| compound | symmetry | theory | remark | formation energy [eV per atom] |
|---|---|---|---|---|
| BaCaMg$_{4}$Sb$_{2}$Bi$_{2}$ | Cm | DFT-LDA | - | -0.7 |
| Ca$_{3}$SSe$_{2}$ | P-3m1 | PET-OMat-S+D3(BJ) (machine-learned potential) | - | -2.2 |
| WRuCo$_{2}$ | P4/mmm | hybrid DFT (HSE06) | - | 0.3 |
| SrAgGe3 | I4mm | hybrid DFT (HSE06) | - | -0.3 |
| Na$_{2}$LiPO$_{4}$ | I-42m | DFT (r2SCAN) | - | -2.4 |
| LaZnCu$_{4}$ | F-43m | vdW-DF3-opt1 | - | -0.2 |
| MgV$_{2}$Te$_{4}$ | C2/m | hybrid DFT (HSE06) | - | -0.8 |
| HfNbW2N4 | P3m1, no. 156 | hybrid DFT (HSE06) | doubtful: it includes the strain energy of another functional's geometry | -0.6 |
| Sc$_{3}$Pt$_{2}$Sn$_{3}$ | P-62m | DFT (PBEsol) | - | -1.0 |
| LuSeH | P-6m2 | DFT (r2SCAN) | - | -1.6 |
| Na$_{4}$Ca$_{4}$AsP$_{3}$ | P-43m | PET-OMAD-S (machine-learned potential) | - | -0.8 |
| HfMnPtRh | F-43m | hybrid DFT (HSE06) | - | -1.0 |
| Sc$_{2}$Te | P6$_{3}$mc | MACE-MPA-0 (machine-learned potential) | - | -0.6 |
| CuInBi | P6$_{3}$mc | MS-B86bl | - | 0.1 |
| ordered Zr$_{0.75}$Ti$_{1.25}$N | Imm2 | DFT-LDA | doubtful: it includes the strain energy of another functional's geometry | -1.5 |
| InNbO$_{4}$ | Cmmm | DFT-LDA | doubtful: it includes the strain energy of another functional's geometry | -2.6 |
| HgZn$_{3}$Se$_{2}$Te$_{2}$ | P3m1 | DFT (PBEsol) | - | -0.4 |
| Hf2InAl | I-4m2 | SCAN | - | -0.3 |
| NaBaLaBr$_{6}$ | P3 | MACE-MPA-0 (machine-learned potential) | - | -2.1 |
| Sr$_{2}$ThLi$_{2}$Te$_{5}$ | C2/m | DFT (r2SCAN) | - | -1.6 |
| RhAl$_{3}$ | Cmcm | hybrid DFT (HSE06) | doubtful: it includes the strain energy of another functional's geometry | -0.7 |
| AgInGa4S4Se4 | P-42m | PBEsol+D3 | doubtful: it includes the strain energy of another functional's geometry | -0.6 |
| CoAlSi | P2$_{1}$/m | r²SCAN-L | doubtful: it includes the strain energy of another functional's geometry | -0.4 |
| Li$_{2}$SrSe$_{2}$ | P-3m1 | mBEEF | - | -1.8 |